{"formula": "Y2Sb", "case": "(001) thin film, approximately 8 Å thick", "xc": "LDA+U", "work function [eV]": 2.86}
{"formula": "BaTiNiAs2", "sg": "I-4m2", "case": "(100) face, slab thickness = 8.0 Å", "xc": "PBEsol+SOC", "magnetic moment [μB per atom]": 0.06}
{"formula": "ordered CuIn0.5Al0.5S2", "sg": "I-42m", "xc": "PET-MAD-S 1.6 (machine-learned potential)", "lowest optical phonon at the zone centre (negative if imaginary) [cm⁻¹]": 69.50}
{"formula": "Ti3W5", "sg": "C2/m", "xc": "HISS", "density of states within about 0.4 eV of the Fermi level [states/eV per atom]": 0.660}
{"formula": "Sb2Se2Te", "sg": "R-3m", "case": "substitutional As on the Se site, substitution level 1/14", "xc": "rVV10", "calculated gap between filled and empty levels [eV]": 0.000}
{"formula": "CaPtGeSi2", "sg": "I4mm", "case": "(100) face, slab thickness = 10.7 Å", "xc": "HSE06", "calculated band gap [eV]": 0.00}
{"formula": "AgAlSe2O8", "sg": "C2/m", "case": "substitutional Ta on the Se site, substitution level 1/8", "xc": "DSH", "remark": "doubtful", "calculated widest gap near the Fermi level [eV]": 3.153}
{"formula": "Ti2Sn3SSe9", "sg": "P1", "case": "Br substituting for Se (site 6 of 9), 1 in 18", "xc": "N12", "remark": "doubtful: it includes the strain energy of another functional's geometry", "substitution energy [eV]": -0.94}